Computed values

optB86b-vdW on r²SCAN geometries gives platinum diffusing interstitially in TaSi₂ (P6₂22) (remark: not checked against measurements) a migration barrier (along [100]) of 1.70 eV, a migration barrier (in all three dimensions) of 1.93 eV and a solution energy at the highest saddle (against bulk Pt) of 4.29 eV.

optB88-vdW//r²SCAN+rVV10 predicts that the reaction Hf(NMe2)4 → Hf(NMe2)3* + NMe2* (Hf(NMe2)4 = tetrakis(dimethylamido)hafnium) at a full inhibitor layer of acetic acid (bound by AcOH + OH* → C2H3O2* + H2O; 4.1 per nm²), less one molecule per cell, on amorphous MoO3 with 4.1 OH per nm² (a model of molybdenum's native oxide) (1.46 nm² cell) (remark: not checked against measurements; a structure isn't fully relaxed; one patch of a glass that a learned potential made; other bonds change too; the reference layer relaxed to a lower form) has a reaction energy (from the separated reactants to the adsorbed products) of -2.03 eV.

RPBE//rev-vdW-DF2 predicts that the reaction SiH2N(CH3)2* → SiHN(CH3)2* + H* on Ni-terminated δ-Ni2Si(100) (axes b < a < c) has an activation barrier from the adsorbed reactant of 0.21 eV.

r²SCAN with HSE06 band edges gives Coᵢ in cubic TiSrO₃ (remark: a lower state may be missing; a further charge may be stable) a highest stable charge of 4 e and a lowest stable charge of 0.00 e.

r²SCAN-D4//PBE0-D3(BJ) gives the gas-phase reaction InF3(OMe2) → InF3 + Me2O (remark: this method missed its lab check) a bond dissociation enthalpy at 298 K of 112.2 kJ/mol.

RPBE predicts that H* on clean Cu(111) (coverage of 1.14 nm⁻²) has a shortest bond from adsorbate H to surface Cu of 1.75 Å.

ωB97M-V//ωB97X-D3(BJ) predicts that the gas-phase silylation ScCp2Cl + SiH4 → Sc(SiH3)Cp2 + HCl (remark: not checked against measurements) has a reaction enthalpy at 298 K of 197.6 kJ/mol, a Gibbs energy of reaction at 100 °C and 1 bar of 196.1 kJ/mol, a Gibbs energy of reaction at 200 °C and 1 bar of 196.0 kJ/mol, a Gibbs energy of reaction at 300 °C and 1 bar of 195.8 kJ/mol and a Gibbs energy of reaction at 400 °C and 1 bar of 195.6 kJ/mol.

transition-state theory on optB88-vdW//r²SCAN+rVV10 gives tetrakis(dimethylamido)molybdenum adsorbed on a full inhibitor layer of aniline (bound by aniline → C6H6N* + ½ H2; 4.5 per nm²) on TiN(100) (clean surface) (1.78 nm² periodic slab, gas held at 10 Pa) (remark: not checked against measurements; its electronic state is in doubt; with estimated vibrations) a log10 of the equilibrium fractional coverage by the intact molecule, ignoring reactions (250 °C) of -7.2.

PBE0-D3(BJ)/SMD//B3LYP-D4 predicts that the aqueous cleavage of the Si-N bond of Si(NH2)2(OH)-NHSiH3 (a cluster model of silicon nitride) by HF with H3O⁺ (3 further explicit waters, etchant at 1 mol/L, its parts already together, associative path) (remark: this method missed its lab check; in ωB97M-V/SMD it lies below a neighboring minimum, so is no barrier from that side) has a Gibbs energy of the second transition state relative to the separated reactants (2 H transfers, 25 °C) of -57.8 kJ/mol.

ωB97M-V//ωB97X-D3(BJ) gives gaseous GeH2F (name: fluorogermyl radical) (remark: not checked against measurements) a vertical ionization energy of 9.26 eV, an adiabatic ionization energy of 8.21 eV, a vertical electron affinity of 1.35 eV, an adiabatic electron affinity of 2.05 eV and an anion vertical detachment energy of 2.56 eV.

r²SCAN+rVV10 predicts that a C atom (in CO; bonded to O, and to Al of the surface) of the adsorbed product of the step Mo(CO)6 → Mo(CO)5* + CO* on bare Al(111) (coverage 0.91 per nm²) (remark: the product may have lower forms) has a bond length C-O of 1.14 Å, a bond length C-Al (to the surface) of 2.02 Å and a height above the adsorbate-free surface's top heavy atom of 2.1 Å.

DFT (r2SCAN) predicts that an O atom (bonded to 1 In, 1 Ga and 2 Zn; 2.81 Å from the defect) at an O vacancy (charge +2; the missing O was bonded to 1 Ga and 3 Zn; nearest metals Ga at 2.1 Å, Zn at 2.2 Å, Zn at 2.3 Å, Zn at 2.7 Å and Zn at 3.2 Å) in a-InGaZnO (In:Ga:Zn = 2:1:2) (remark: not checked against measurements; a learned potential made the glass; includes a lasting rearrangement of the glass; without the cell's charged background, about 0.2 eV higher per unit of positive charge; with the core hole its sign may differ) has an initial-state O 1s binding-energy shift (relative to its element's mean in the defect-free film) of 0.47 eV and an initial-state O 1s binding-energy shift (relative to the same atom without the defect) of 0.27 eV.